Calculated properties

Compound, Space group, Method, Result
LaCuF6, "R-3m, no. 166", DFT (r2SCAN), quadrupole coupling size (Cu) 0.741 MHz; highest NQR line (Cu) 0.370 MHz; field gradient Vzz (F) 11.8 ×10²¹ V/m²; field gradient's asymmetry (F) 0.70
NaH2SI, "Pmma, no. 51", r²SCAN+rVV10, quadrupole coupling size (H) 0.137 MHz; highest NQR line (H) 0.108 MHz; field gradient Vzz (S) -20.5 ×10²¹ V/m²; field gradient's asymmetry (S) 0.66; quadrupole coupling size (S) 34.3 MHz; highest NQR line (S) 18.4 MHz
Ti2V2W3, "R-3m, no. 166", DFT (r2SCAN), quadrupole coupling size (V) 0.312 MHz; highest NQR line (V) 0.067 MHz
CaBiO2Br, "P21/m, no. 11", DFT (r2SCAN), quadrupole coupling size (Bi) 542 MHz; highest NQR line (Bi) 89.0 MHz; field gradient Vzz (Br) 2.74 ×10²¹ V/m²; field gradient's asymmetry (Br) 0.18; quadrupole coupling size (Br) 20.5 MHz; highest NQR line (Br) 10.3 MHz
BaCoTeO6, "C2, no. 5", r²SCAN+U, quadrupole coupling size (Co) 139 MHz; highest NQR line (Co) 29.1 MHz; field gradient Vzz (Te) 5.27 ×10²¹ V/m²; field gradient's asymmetry (Te) 0.18
Hf8C4ON3, "R-3m, no. 166", DFT (r2SCAN), quadrupole coupling size (N) 0.305 MHz; highest NQR line (N) 0.281 MHz
EuPdSi, "P213, no. 198", DFT (r2SCAN), quadrupole coupling size (Pd) 152 MHz; highest NQR line (Pd) 45.7 MHz; field gradient Vzz (Si) 2.67 ×10²¹ V/m²; field gradient's asymmetry (Si) 0.00
BaLaIn2Sn2, "P-3m1, no. 164", DFT (r2SCAN), quadrupole coupling size (La) 20.5 MHz; highest NQR line (La) 4.40 MHz; field gradient Vzz (In) -2.47 ×10²¹ V/m²; field gradient's asymmetry (In) 0.00; quadrupole coupling size (In) 46.0 MHz; highest NQR line (In) 7.67 MHz
Tl2AgBr3Cl, "Amm2, no. 38", r²SCAN+rVV10, quadrupole coupling size (Cl) 22.8 MHz; highest NQR line (Cl) 11.4 MHz
Ba2Cu2AmNbO8, "P4/mmm, no. 123", r²SCAN+U, quadrupole coupling size (Cu) 56.4 MHz; highest NQR line (Cu) 28.2 MHz; field gradient Vzz (Nb) -7.31 ×10²¹ V/m²; field gradient's asymmetry (Nb) 0.01; quadrupole coupling size (Nb) 56.6 MHz; highest NQR line (Nb) 9.43 MHz
BaZnF4, "Pnma, no. 62", DFT (r2SCAN), quadrupole coupling size (Zn) 12.3 MHz; highest NQR line (Zn) 3.28 MHz
SrCa2Pd, "Cmcm, no. 63", DFT (r2SCAN), quadrupole coupling size (Ca) 1.06 MHz; highest NQR line (Ca) 0.225 MHz; field gradient Vzz (Pd) 4.99 ×10²¹ V/m²; field gradient's asymmetry (Pd) 0.41; quadrupole coupling size (Pd) 79.6 MHz; highest NQR line (Pd) 23.1 MHz